Formula	Symmetry	Theory	Result
ScB4	P4/mbm	r2SCAN	average net Bader charge per Sc atom 1.71 e; average net Bader charge per B atom -0.43 e
bismuth diselenide (BiSe2)	C2/m	r2SCAN+rVV10	average net Bader charge per Bi atom 1.12 e; average net Bader charge per Se atom -0.56 e